DFT results

| formula | symmetry | method | magnetic moment per atom [μB per atom] |
|---|---|---|---|
| ScFe2Si2 | I4/mmm | r2SCAN | 0.97 |
| Cu3PS4 | P63mc | r2SCAN+rVV10 | 0.00 |